Computed values

Within rVV10, a neutral S vacancy (site 2 of 3) in Hf4S3Se4Te (Pm) (24-atom cell, from the pure elements) is found to have an E_f of 4.35 eV.